Computed values

Cd2Zn2S3Se (space group Pmm2)
functional: PBEsol
directionally averaged hole effective mass (harmonic mean): 0.288 m_0
Hill-averaged shear modulus GH: 23.28 GPa
Hill-averaged Young's modulus: 62.51 GPa
Voigt-Reuss-Hill Poisson ratio ν_VRH: 0.343
polycrystalline longitudinal sound velocity: 4.468 km/s

orthorhombic La₂Ru₂SiGe (space group Imma)
functional: LDA
remark: doubtful: it includes the strain energy of another functional's geometry
ΔEf: -0.7 eV atom⁻¹

monoclinic Hf₂TiNbN₄ (space group P2/m)
functional: MACE-MPA-0 (machine-learned potential)
frequency of the lowest Γ-point optical mode (negative values denote imaginary frequencies): 41.30 cm^-1

monoclinic K₃MgZnBiO₆ (space group C2)
functional: r2SCAN+rVV10
remark: doubtful
directionally averaged hole effective mass (harmonic mean): 2.754 m_0

Cd4S3Se (space group R3m)
functional: r2SCAN
frequency of the lowest Γ-point optical mode (negative values denote imaginary frequencies): 29.50 cm^-1
average κL at room temperature: 8.218 W/mK
κph(300 K) perpendicular to the c axis: 8.918 W/mK
mean κ_lat of the monoisotopic crystal at room temperature: 8.479 W/mK

monoclinic Rb₂SiGeH₆ (space group Pm)
functional: evGW@r2SCAN
calculated Eg: 4.9 eV

Ta2Mo2CN (space group Pm)
functional: r2SCAN
ΔEf: -0.5 eV atom⁻¹

TiIrRhPt (space group Pmmm)
functional: PBEsol
frequency of the lowest Γ-point optical mode (negative values denote imaginary frequencies): 126.0 cm^-1

monoclinic In₄PAsSb₂ (space group Cm)
functional: TM
ΔEf: -0.1 eV atom⁻¹

GaAl4As5 (space group R3m)
functional: PBEsol
directionally averaged hole effective mass (harmonic mean): 0.195 m_0
Hill-averaged shear modulus GH: 40.21 GPa
Hill-averaged Young's modulus: 101.6 GPa
Voigt-Reuss-Hill Poisson ratio ν_VRH: 0.264
Vickers hardness (empirical model): 6.072 GPa

monoclinic SnSi₂ (space group C2/m)
functional: LDA
calculated lowest direct band-gap energy E_dir: 0.548 eV

Mo2RhNi (space group Pmmm)
functional: LDA
remark: without LO-TO splitting
highest Γ-point phonon frequency: 251 cm^-1

tetragonal Pb₂InO₃F (space group P4/nmm)
functional: HISS
effective mass of electrons: 0.50 m_0

NiCu3Ga2 (space group P-3m1)
functional: HSE06
remark: without LO-TO splitting
highest Γ-point phonon frequency: 254 cm^-1

Zr3SSe5 (space group P3m1)
functional: r2SCAN+D3(BJ)
frequency of the lowest Γ-point optical mode (negative values denote imaginary frequencies): 21.26 cm^-1

tetragonal NaPtPS₄ (space group I4/mcm)
functional: LDA
calculated Eg: 1.3 eV